Computed values

- gas-phase electron-impact dissociative ionization W(CO)2(NO) + e⁻ → NO⁺ + W(CO)2 + 2e⁻: PBE0-D3(BJ)//ωB97X-D3(BJ) (remark: not checked against measurements) thermodynamic threshold energy at 0 K 12.92 eV
- interstitial O in amorphous In-Ga-Zn oxide (In:Ga:Zn = 1:3:2), at a site where it rests at charge 0 as a peroxide ion, with O bonded to Ga at 1.96 Å, Zn at 2.13 Å, and O bonded to Ga at 1.94 Å, Ga at 2.19 Å, Fermi level at the conduction band minimum, against ½O2: HISS (remark: a learned potential made the glass; not checked against measurements, and a related check on crystals missed; a single hole may be bound too weakly; one site in one model) E_form, charge state -1 -0.23 eV
- corundum (alumina), Ga_i migration, path: the lowest for long-range travel, charge +1: DFT (r2SCAN) (remark: a rival form or path lies close; it may have changed its form; not checked against measurements) diffusion barrier at -2% equibiaxial strain in the (001) plane 1.987 eV, minimum hopping barrier among orientations at ε = +1% under uniaxial stress σ ∥ [100] 1.785 eV
- Si dangling bond (backed by two O and one Ge) with added F near the interface of SiO2 on Ge(001), 1.1 Å into the a-SiO2 from interface 2: HISS (remark: one site in one model; a nearby site is lower; a lower state of another sort isn't counted; the site was built around H, so may be tight; a lower structure may be missing; not checked against measurements) E_bind of F (isolated-atom reference, positive = stable against loss of the atom), same charge 0 with and without the atom 6.60 eV
- 3C-SiC (F-43m), Ba on Si's site, charge +2, 4 unpaired electrons: DFT (PBEsol) Ba-C bond length (4 nearest C atoms) 2.38 Å, k_stretch(Ba–C) for the 4 nearest C atoms 6.9 eV/Å²
- α-cristobalite SiO2(101) with a single-silanol density of 4.9 × 10^14 cm⁻², etch step (*CH2)2(*O)SiF + CH3F(g) → (*CH2)(*O)SiF2 + *CH2(CH3) (CH3F breaking the Si-C back bond; CH2 in place of two of the site's O neighbours), lateral cell area of 1.63 nm²: rev-vdW-DF2//r2SCAN+rVV10 (remark: r2SCAN+rVV10 missed its lab check on barriers) activation energy Ea, referenced to the adsorbed state 3.37 eV, energy of the transition state relative to the isolated reactants 2.98 eV, reverse activation energy 1.61 eV
- I-precovered Ru(0001) (5.9 I per nm²) with adsorbed RuOF, simulation cell of 1.02 nm² in the surface plane: optB88-vdW//rev-vdW-DF2 (remark: the same calculation in rev-vdW-DF2 missed its lab check on clean surfaces) binding energy to the surface (negative if bound) -3.97 eV, shift in adsorption energy vs. the clean surface (positive if weaker) 0.93 eV
- TiF4 + HCl → TiClF3 + HF TS (protolysis, gas phase), on the S = 0 spin surface: ωB97X-D3(BJ) unsigned imaginary frequency νi 500 cm⁻¹, Hirshfeld partial charge summed over the first reactant's atoms -0.02 e
- amorphous InGaZnO4, O atom (bonded to 4 In; 3.65 Å from the defect) at interstitial H (charge +1; as a hydroxyl; nearest metals Zn at 2.4 Å, In at 2.7 Å, In at 2.9 Å, Zn at 2.9 Å and In at 2.9 Å): HSE06 on r2SCAN geometries (remark: such values missed their lab check; a learned potential made the glass; includes a lasting rearrangement of the glass; the sign means little, as η is near 1) ¹⁷O QCC (C_Q) 2.69 MHz
- amorphous Ga-Zn-O with Ga:Zn = 1:1, O vacancy (charge +1; the missing O was bonded to 2 Ga and 1 Zn; nearest metals Ga at 1.8 Å, Zn at 2.5 Å, Ga at 2.7 Å, Zn at 3.6 Å and Ga at 3.7 Å): LAK on r2SCAN geometries (remark: not checked against measurements; a learned potential made the glass; this form is never the stable one in HSE06) rms width of the whole ESR spectrum from In, Ga and H hyperfine coupling 141.9 mT, overall ESR hyperfine broadening from In, Ga and H nuclei (standard deviation σ, single dominant nucleus excluded) 3.5 mT, spin participation number divided by the number of atoms in the cell (N ≈ 160) 0.022
- Hf4Al3 (#191): r2SCAN+rVV10//rev-vdW-DF2 formation enthalpy at 298 K including harmonic vibrational contributions -0.449 eV atom⁻¹
- adsorbed CH3N(CH3)CH2CH2NCH2 on Ni/Si-terminated NiSi(111): r2SCAN+rVV10//rev-vdW-DF2 (remark: the same calculation in rev-vdW-DF2 missed its lab check) binding energy to the surface (negative if bound) -3.23 eV, formation energy referenced to gas-phase CH4, NH3 and H2 3.75 eV